Calculations on β-SnS (space group Cmcm) with LDA yield a formation energy of -0.56 eV per atom. As measured, SnS (Pnma) has a formation enthalpy of -100 kJ/mol (298 K).
With vdW-DF2, we obtain for Ba3Zr2SnO9 (space group P4/mmm) a formation energy of -3.38 eV per atom.